ordered Hf0.75Zr0.25N (#221); DFT-r2SCAN; shear modulus of elasticity: 165 GPa; Young's modulus: 413 GPa; transverse contraction ratio: 0.25; density: 12.1 g/cc; bulk modulus B: 278 GPa; universal elastic anisotropy index: 0.50
Sc2Ag2In (P4/mbm); DFT-r2SCAN; shear modulus of elasticity: 38.0 GPa; Young's modulus: 99.3 GPa; transverse contraction ratio: 0.31; density: 6.79 g/cc; bulk modulus B: 84.6 GPa; universal elastic anisotropy index: 0.52
LaY2Cu2Ga2 (R-3m); DFT-r2SCAN; shear modulus of elasticity: 35.3 GPa; Young's modulus: 89.1 GPa; transverse contraction ratio: 0.26; density: 6.09 g/cc; bulk modulus B: 58.6 GPa; universal elastic anisotropy index: 0.83
NiPt2Al4 (#166); DFT-r2SCAN; shear modulus of elasticity: 52.0 GPa; Young's modulus: 141 GPa; transverse contraction ratio: 0.36; density: 8.94 g/cc; bulk modulus B: 167 GPa; universal elastic anisotropy index: 2.0
MnRuIr6 (#187); DFT-r2SCAN; shear modulus of elasticity: 158 GPa; Young's modulus: 409 GPa; transverse contraction ratio: 0.29; density: 19.4 g/cc; bulk modulus B: 326 GPa; universal elastic anisotropy index: 0.28
cubic RhSi (#198); DFT-r2SCAN; shear modulus of elasticity: 95.3 GPa; Young's modulus: 253 GPa; transverse contraction ratio: 0.33; density: 8.48 g/cc; bulk modulus B: 246 GPa; universal elastic anisotropy index: 0.04; vs measured: density 8.51 g/cm³ (cubic)
BaAg2SiTe3Se (#1); r2SCAN+rVV10; shear modulus of elasticity: 12.6 GPa; Young's modulus: 33.3 GPa; transverse contraction ratio: 0.32; density: 5.83 g/cc; bulk modulus B: 27.8 GPa; universal elastic anisotropy index: 1.5
AgSb3Te4 (#139); r2SCAN+rVV10; shear modulus of elasticity: 19.1 GPa; Young's modulus: 51.6 GPa; transverse contraction ratio: 0.35; density: 6.96 g/cc; bulk modulus B: 57.2 GPa; universal elastic anisotropy index: 6.1
ScP2S6 (#146); r2SCAN+rVV10; shear modulus of elasticity: 10.4 GPa; Young's modulus: 27.0 GPa; transverse contraction ratio: 0.30; density: 2.44 g/cc; bulk modulus B: 20.5 GPa; universal elastic anisotropy index: 3.4
Ni4PdPt3 (#99); DFT-r2SCAN; shear modulus of elasticity: 92.9 GPa; Young's modulus: 245 GPa; transverse contraction ratio: 0.32; density: 14.8 g/cc; bulk modulus B: 224 GPa; universal elastic anisotropy index: 0.67
Y3IrSn3 (#12); DFT-r2SCAN; shear modulus of elasticity: 40.9 GPa; Young's modulus: 106 GPa; transverse contraction ratio: 0.29; density: 7.73 g/cc; bulk modulus B: 84.7 GPa; universal elastic anisotropy index: 0.39
Fe5NiAl6 (#65); DFT-r2SCAN; shear modulus of elasticity: 70.7 GPa; Young's modulus: 181 GPa; transverse contraction ratio: 0.28; density: 5.50 g/cc; bulk modulus B: 137 GPa; universal elastic anisotropy index: 1.7
LaYInSn (#38); DFT-r2SCAN; shear modulus of elasticity: 34.6 GPa; Young's modulus: 87.0 GPa; transverse contraction ratio: 0.26; density: 6.31 g/cc; bulk modulus B: 59.7 GPa; universal elastic anisotropy index: 0.69
ordered YSe0.75S0.25 (#221); DFT-r2SCAN; shear modulus of elasticity: 38.8 GPa; Young's modulus: 102 GPa; transverse contraction ratio: 0.31; density: 5.58 g/cc; bulk modulus B: 87.8 GPa; universal elastic anisotropy index: 4.0
CaZn2BiSb (#156); r2SCAN+rVV10; shear modulus of elasticity: 13.8 GPa; Young's modulus: 37.8 GPa; transverse contraction ratio: 0.37; density: 6.41 g/cc; bulk modulus B: 48.3 GPa; universal elastic anisotropy index: 7.0
Ca2Mn3CuGe4 (#115); DFT-r2SCAN; shear modulus of elasticity: 48.2 GPa; Young's modulus: 118 GPa; transverse contraction ratio: 0.23; density: 5.37 g/cc; bulk modulus B: 71.8 GPa; universal elastic anisotropy index: 0.13
Ti5CuGa4 (#123); DFT-r2SCAN; shear modulus of elasticity: 76.3 GPa; Young's modulus: 191 GPa; transverse contraction ratio: 0.25; density: 6.35 g/cc; bulk modulus B: 128 GPa; universal elastic anisotropy index: 0.63
Ca5YMg6 (Immm); DFT-r2SCAN; shear modulus of elasticity: 17.9 GPa; Young's modulus: 44.5 GPa; transverse contraction ratio: 0.24; density: 1.97 g/cc; bulk modulus B: 29.1 GPa; universal elastic anisotropy index: 2.8
Fe5Ni2Ir (#139); DFT-r2SCAN; shear modulus of elasticity: 76.9 GPa; Young's modulus: 204 GPa; transverse contraction ratio: 0.33; density: 10 g/cc; bulk modulus B: 198 GPa; universal elastic anisotropy index: 1.4
ScZrAu2 (#6); DFT-r2SCAN; shear modulus of elasticity: 31.9 GPa; Young's modulus: 88.4 GPa; transverse contraction ratio: 0.38; density: 10.9 g/cc; bulk modulus B: 124 GPa; universal elastic anisotropy index: 13
PbS3 (#11); r2SCAN+rVV10; shear modulus of elasticity: 12.7 GPa; Young's modulus: 31.4 GPa; transverse contraction ratio: 0.24; density: 4.95 g/cc; bulk modulus B: 17.4 GPa; universal elastic anisotropy index: 2.4
Rh2Zn (#8); DFT-r2SCAN; shear modulus of elasticity: 85.1 GPa; Young's modulus: 226 GPa; transverse contraction ratio: 0.33; density: 11 g/cc; bulk modulus B: 216 GPa; universal elastic anisotropy index: 0.25
Ba2RhBi6 (P-3m1); r2SCAN+rVV10; shear modulus of elasticity: 11.8 GPa; Young's modulus: 32.7 GPa; transverse contraction ratio: 0.38; density: 9.58 g/cc; bulk modulus B: 45.7 GPa; universal elastic anisotropy index: 0.41
ordered Mg2Sn0.75Si0.25 (#221); DFT-r2SCAN; shear modulus of elasticity: 39.4 GPa; Young's modulus: 93.1 GPa; transverse contraction ratio: 0.18; density: 3.26 g/cc; bulk modulus B: 48.8 GPa; universal elastic anisotropy index: 0.04
ScPO4 (#63); DFT-r2SCAN; shear modulus of elasticity: 65.3 GPa; Young's modulus: 161 GPa; transverse contraction ratio: 0.24; density: 3.29 g/cc; bulk modulus B: 95.7 GPa; universal elastic anisotropy index: 0.57; vs measured: ScPO4 (tetragonal, I41/amd): density 3.7 g/cm³
LaTi(PO4)2 (C2); r2SCAN+U; shear modulus of elasticity: 47.4 GPa; Young's modulus: 120 GPa; transverse contraction ratio: 0.27; density: 4.04 g/cc; bulk modulus B: 80.2 GPa; universal elastic anisotropy index: 0.88
C24H32FeN8O4 (#2); r2SCAN+rVV10; shear modulus of elasticity: 6.9 GPa; Young's modulus: 18.6 GPa; transverse contraction ratio: 0.35; density: 1.40 g/cc; bulk modulus B: 15.6 GPa; universal elastic anisotropy index: 5.1
Ti4AgIn (#65); DFT-r2SCAN; shear modulus of elasticity: 38.2 GPa; Young's modulus: 103 GPa; transverse contraction ratio: 0.34; density: 6.45 g/cc; bulk modulus B: 109 GPa; universal elastic anisotropy index: 12
Mg3CdTe4 (P-43m); r2SCAN+rVV10; shear modulus of elasticity: 13.2 GPa; Young's modulus: 35.6 GPa; transverse contraction ratio: 0.35; density: 4.29 g/cc; bulk modulus B: 39.5 GPa; universal elastic anisotropy index: 1.0
LiCuVO4 (#74); DFT-r2SCAN; shear modulus of elasticity: 52.2 GPa; Young's modulus: 134 GPa; transverse contraction ratio: 0.28; density: 4.34 g/cc; bulk modulus B: 91.2 GPa; universal elastic anisotropy index: 1.1
C3H7N3O5 (#15); r2SCAN+rVV10; shear modulus of elasticity: 11.8 GPa; Young's modulus: 30.7 GPa; transverse contraction ratio: 0.30; density: 1.81 g/cc; bulk modulus B: 19.2 GPa; universal elastic anisotropy index: 11
LuCuS2 (#62); DFT-r2SCAN; shear modulus of elasticity: 38.0 GPa; Young's modulus: 98.5 GPa; transverse contraction ratio: 0.30; density: 6.38 g/cc; bulk modulus B: 79.9 GPa; universal elastic anisotropy index: 0.19